Task: estimate the r²SCAN result for YIn2 (P63/mmc).
Answer: shear modulus 30 GPa and Young's modulus 78 GPa

Q: What does r²SCAN give for MgReO4 (C2/m, No. 12)?
A: The shear modulus is 92 GPa.

Q: What does r²SCAN give for CaAuAl (Pnma)?
A: The shear modulus is 32 GPa and the Young's modulus is 84 GPa.

Task: estimate the r2SCAN+rVV10 result for Rb2Pd3Se4 (Fddd, No. 70).
Answer: shear modulus 11 GPa and Young's modulus 29 GPa